Ti2HfC2N (11-20) [P3m1] (6.2 Å slab) was studied in PBEsol, where its work function equals 3.48 eV.
Substitutional erbium on the bismuth site in rhombohedral AlBiO3 [R3c] (1 out of 8) was studied in PBEsol, where its net spin moment of the cell equals 3 μB and its largest spin moment on one atom equals 2.841 μB.
Within vdW-DF3-opt1, MnP-type IrSi (010) [Pnma] (4.9 Å slab) (remark: doubtful: it includes the strain energy of another functional's geometry) is found to have a surface energy of 2.22 J/m².
Within PBEsol, Pb3ZnCa5 (11-20) [P6_3/mcm] (9.4 Å slab) is found to have a surface energy of 0.84 J/m².
Within PBEsol+D3(BJ), Sn substituting for Te in MgTe [F-43m] (1 in 27) is found to have a net spin moment of the cell of 2 μB and a largest spin moment on one atom of 0.388 μB.
Ir4Al [I4/m] was studied in PBEsol, where its formation energy equals -0.30 eV per atom.
WNb2Se6 [C2/m] was studied in rVV10, where its calculated band gap equals 0.00 eV.
Cd2SeTe (100) [P4/nmm] (4.2 Å slab) was studied in r2SCAN, where its mean distance to the nearest neighbour equals 2.687 Å, its distance between the film's outermost nuclei equals 2.813 Å and its shortest distance between two atoms equals 2.603 Å.
Within HSE06, Sn6In2CuAu3 (10-10) [P-3m1] (3.8 Å slab) is found to have a work function of 4.29 eV.
Within SG4, SnCoHf2 (100) [P2_1/m] (16.3 Å slab) (remark: doubtful: it includes the strain energy of another functional's geometry) is found to have a surface energy of 1.50 J/m².
Within LDA, orange HgI2 [I4_1/amd] is found to have an electron effective mass of 0.21 electron masses. Experiment gives HgI2 (phase not stated) an electron mass of 0.36 m_e (in the basal plane, polaron mass, at 5 K or lower, cyclotron resonance).
Within r2SCAN, a neutral Ir-on-Ta antisite in TaIrCo6 [P4/mmm] (32-atom cell) is found to have a density of states within about 0.4 eV of the Fermi level of 0.918 states/eV per atom, a spin polarisation near the Fermi level of -47.58 %, a net spin moment of the cell of 41.62 μB and a largest spin moment on one atom of 1.946 μB.
A neutral vanadium-on-ruthenium antisite defect (14-fold site) in Ru3MoV2 [P4/mmm] (24-atom host supercell) was studied in r2SCAN, where its mean outward shift of the defect site's first shell of neighbours equals -0.020 Å and its largest shift of a host atom equals 0.035 Å.
Within HSE06, substitutional titanium on the hafnium site (site 2 of 3) in NbTa2Hf3C6 [P3m1] (1 out of 9) is found to have a density of states within about 0.4 eV of the Fermi level of 0.202 states/eV per atom.
Substitutional zinc on the phosphorus site in a sheet of AgP2VS6 (1 out of 4) was studied in N12-SX (remark: not the ground state; doubtful), where its ionization energy equals 6.33 eV.
Within r2SCAN, Ti9HfGe6 [P312] is found to have a lattice constant a of 7.594 Å and a lattice constant c of 5.266 Å.
AlGaRh2Ta2 [Amm2] was studied in PBEsol (remark: doubtful: it relaxed to a cell whose proportions differ from the given one's by over 8%), where its volume equals 14.9 Å³ per atom.
Within r2SCAN, lithium niobate-type TiMgO3 (remark: doubtful) is found to have an electron effective mass of 1.87 electron masses.
Substitutional cesium on the radium site in RaAs3 [C2/m] (1 out of 8) was studied in MS0 (remark: doubtful: it includes the strain energy of another functional's geometry), where its substitution energy equals 1.54 eV.
CuNiCoTi [P4mm] was studied in PBEsol, where its volume equals 11.7 Å³ per atom.
Within r2SCAN, a neutral Hf vacancy in HfZrCGe [P-6m2] (32-atom cell) is found to have a density of states within about 0.4 eV of the Fermi level of 0.296 states/eV per atom.
Within HSE06, La4Y4Sc [I4/mmm] is found to have a density of states within about 0.2 eV of the Fermi level of 1.315 states/eV per atom.
BiCa8SbTe4Br2 [C222] was studied in r2SCAN, where its formation energy equals -1.76 eV per atom.
Within HSE06, Ni2As (111) [Fm-3m] (15.6 Å slab) is found to have a calculated band gap of 0.00 eV.